DFT results

| Crystal | Symmetry | System | Theory | Remark | Result |
|---|---|---|---|---|---|
| low quartz (silica) | - | sulfur-carbon pair (S_{O}–C_{Si}), most stable geometry for each charge state | r2SCAN | not checked against measurements | relaxation volume in charge state +1 with the Fermi level at the valence band maximum 0.2 Å³; V_rel (q = +1, EF = CBM) 15.1 Å³ |
| elementary step H2O* → OH* + H* over Mo(110) in the presence of 1.7 adsorbed PhEt molecules per nm² | - | 1.75 nm² cell, PhEt: ethylbenzene | harmonic transition-state theory on rev-vdW-DF2 | this method missed its lab check on clean surfaces' barriers; the search may have missed a lower arrangement of the layer | log₁₀ of the forward rate constant kf (s⁻¹) at 200 °C 9.2; log₁₀ of the forward rate constant kf (s⁻¹) at 300 °C 9.8; log₁₀ of the forward rate constant kf (s⁻¹) at 400 °C 10.2; base-10 logarithm of the per-site reverse rate constant in s⁻¹ at 300 °C and unit coverages -2.2 |
| reaction HCOOH* → HCO* + OH* on Ru(10-15) precovered with 2.4 Me-amd per nm² | - | 1.69 nm² cell, Me-amd: N,N'-dimethylacetamidinate | rev-vdW-DF2 | this method missed its lab check on clean surfaces' barriers | activation energy (Ea) relative to the adsorbed reactant state 0.22 eV |
| bare amorphous HfO2 | - | reaction Hf* + CF3COOH(g) → Hf(CF3COO)* + H* (on O) at a top Hf atom (originally bonded to 5 O), 1.19 nm² cell | RPBE//r2SCAN+rVV10 | not checked against measurements; one patch of a glass that a learned potential made | reaction energy of the ligand's uptake -1.33 eV |
| PtHF5 + AlH3 → PtH2F4 + AlH2F (gas-phase ligand exchange) | - | - | ωB97X-D3(BJ) | - | reacting Al-H bond distance in reactant 2 1.59 Å; Mayer's bond order for the reacting aluminum-hydrogen bond in the second-listed reactant 0.95; Hirshfeld partial charge on the Al atom of the second reactant 0.49 e |
| ordinary Si-Si bond in the interfacial region of SiO2 on relaxed Si0.25Ge0.75(001) | - | 0.4 Å into the Si0.25Ge0.75 from interface 1, at a site bonded to 1 Ge + 1 O + 2 Si | r2SCAN | one site in one model; shallow levels aren't counted | equilibrium defect charge state across the full band gap of Si0.25Ge0.75 0.00 e |
| zinc blende ZnTe | - | hydrogen-chlorine pair (H_{i}–Cl_{Te}), charge 0, C2v symmetry, atom: the defect's H, with 2 Zn as neighbours | r2SCAN | - | largest eigenvalue of the on-site force-constant matrix (all other atoms held fixed) 8.09 eV/Å²; second-largest eigenvalue of the single-atom Hessian (all other atoms frozen) 1.78 eV/Å²; self-force constant along the softest principal axis with the rest of the lattice frozen 1.16 eV/Å²; decrease in harmonic zero-point energy on replacing hydrogen with deuterium 49 meV |
| AlN(0001), with OH on three in four of the top Al atoms and H2O on the rest, after adsorbing 1.0 HCl per nm² | - | 1.00 nm² cell | rev-vdW-DF2//r2SCAN+rVV10 | a rebuilt layer, which a real surface needn't reach; the polar slab has an unscreened field; the starting surface has a lower form | ΔE_vac vs. the unmodified surface (referenced to the potential deep in the slab) 0.76 eV |
| diamond-cubic germanium | - | lithium-boron pair (Li_{i}–B_{Ge}), at the measured lattice, charge 0, C3v symmetry, local vibrational mode: the highest of 4, mainly a stretch of Ge-B | RPBE | may depend on the cell's size and k-points | wave number within the harmonic approximation 580 1/cm |
| zincite (zinc oxide) | - | rhenium replacing zinc, spin-polarized, total moment 1 μB at charge state +4 and 2 μB at charge state +3 | HSE06 | an unsure charge correction; the carrier changes its orbital on the way; from an extrapolated curve; such barriers missed their lab check, and real ones can be far lower | electron capture barrier Eb (classical, CCD, initial charge state q = +4) 0.48 eV |
| zircon-type hafnium silicate | - | titanium-silicon pair (Ti_{Hf}–Si_{Hf}), most stable geometry for each charge state | DD-r2SCAN | not checked against measurements | acceptor ionization energy (0/−) 4.18 eV; pressure coefficient of the (0/-1) charge transition level with respect to the valence band edge 34 meV/GPa; d(EC − ET)/dp, 0/-1 level -10 meV/GPa |
| 4H-silicon carbide | - | vacancy-phosphorus pair (V_{Si}–P_{Si}), first defect on the hexagonal (h) and second on the cubic (k) Si site, net magnetic moment 1 μB when the charge is -2 and 0 μB when it is -3 | r2SCAN | such values missed their lab check | emission FWHM at 0 K for hole capture in charge state -3 0.31 eV |
| P42/nmc tetragonal ZrO2 containing 6.25% tin on the metal sites | - | εxx = εyy = 0% referred to the polar phase's (111) plane, this phase's own lowest-energy orientation, one SQS realization, Zr30Sn2O64 | LDA | the same calculation in r2SCAN+rVV10 missed its lab check | relative energy with respect to the ferroelectric Pca2_1 film 11.6 meV per formula unit |
| pristine (110) face of RuAl | - | ordered monolayer of the thiol C6H6S (R-SH → RS* + ½ H2, R = phenyl), 3.99 molecules/nm², 2 per cell | r2SCAN+rVV10 on rev-vdW-DF2 geometries | not checked against measurements; r2SCAN+rVV10's magnetism here may be an artefact | bare-substrate work function 4.81 eV |
| gas-phase addition of HI to OsO4 to form OsO3(OH)I | - | - | transition-state theory with Eckart tunneling on ωB97M-V//ωB97X-D3(BJ) | not checked against measurements; may be far slower at low pressure | high-pressure-limit log₁₀(reaction efficiency per collision) at 100 °C -15.8; high-pressure-limit log₁₀(reaction efficiency per collision) at 200 °C -13.2; high-pressure-limit log₁₀(reaction efficiency per collision) at 300 °C -11.4; high-pressure-limit log₁₀(reaction efficiency per collision) at 400 °C -10.1 |
| amorphous GaZnO_x (Ga/Zn = 2/1) | - | O atom (bonded to 3 Ga at 1.84 to 1.94 Å), pristine structure from quench run 8 | r2SCAN | such values missed their lab check; a learned potential made the glass | C_Q(¹⁷O) 5.22 MHz; η (EFG) 0.51 |
| silicon nitride | P31c | α-Si3N4-type structure, sheared in the [0001] direction on (11-20) planes, other five stress components relaxed | r2SCAN | not checked against measurements; the indices depend on the axes' setting, which may be turned 180° about c from the usual one | critical engineering shear strain at the stress peak 28 % |
| CO/Ir(100) | - | - | rev-vdW-DF2 | this method missed its lab check on binding energies | harmonic-oscillator adsorption free energy at 10 Pa, 200 °C -1.10 eV; harmonic-oscillator adsorption free energy at 10 Pa, 300 °C -0.87 eV; harmonic-oscillator adsorption free energy at 10 Pa, 400 °C -0.65 eV |
| near-interface V_O, SiO2 on the polar faces of GaN | - | 6.1 Å into the amorphous SiO2 from interface 1, the Ga face, (0001), of GaN against SiO2, total charge +1, reaction: Si-H-Si → Si-Si + H on a nearby anion | r2SCAN + transition-state theory with a kT/h prefactor | one path at one site in one model; more than one step, with one saddle converged; the products have a lower arrangement; not checked against measurements | base-10 logarithm of the reverse rate constant (s⁻¹) including zero-point energy at 125 °C 7.0; base-10 logarithm of the reverse rate constant (s⁻¹) including zero-point energy at 400 °C 9.7 |
| an O vacancy with added S near the interface of amorphous HfO2 on amorphous InGaZnO4 | - | 0.0 Å into the amorphous HfO2 from interface 1 | HSE06 | one site in one model; a metastable level; the passivant doesn't stay bonded at the defect; includes a wider rearrangement of the stack; this method missed its lab check | +5/+4 CTL referenced to the VBM of amorphous InGaZnO4 1.53 eV |
| gaseous AsMe(tBu) | - | name: (tert-butyl)(methyl)arsenic | ωB97M-V//ωB97X-D3(BJ) | not checked against measurements | adiabatic ionization energy (AIE) 7.27 eV |
| alpha-alumina | - | rhodium replacing aluminum, charge -3, spin 1/2, about C1 symmetry, nucleus: O with 3 Al at 1.78 to 1.88 Å, 2.56 Å from the atom with the most spin | HSE06 | this charge is never the stable one | oxygen-17 hyperfine interaction tensor eigenvalue closest to zero -13.8 MHz; ¹⁷O HFC principal value Aii (second largest in magnitude) -13.9 MHz; largest-magnitude principal value of the ¹⁷O hyperfine tensor -23.7 MHz; core-polarization contribution to the ¹⁷O isotropic hyperfine coupling constant 2.12 MHz |
| molybdenum phosphide | P-6m2 | palladium diffusion by exchange with a vacancy, substituting for Mo, as a complex with a vacant Mo site | optB86b-vdW on r2SCAN geometries | not checked against measurements; a structure wasn't relaxed in its final electronic state | solute–vacancy binding energy (positive = attractive) 0.20 eV |
| zinc blende gallium phosphide | F-43m | vacancy-silicon pair (V_{Ga}–Si_{Ga}), charge 0, spin 1, about Cs symmetry, nucleus: P with 3 Ga at 2.35 Å, with the most spin, mean of 2 alike | r2SCAN on HSE06 geometries | the isotropic part lacks core polarization | ³¹P isotropic hyperfine interaction a_iso 257 MHz; ³¹P anisotropic hyperfine coupling constant b (A∥ = a + 2b) 93.2 MHz |